{"formula": "Hf-CHA (silica framework with 3 Ge)", "xc": "The DFT code (rVV10)", "binding of H2O [kJ/mol]": 92.6, "density [g/cm³]": 2.03, "largest sphere that passes [Å]": 3.7}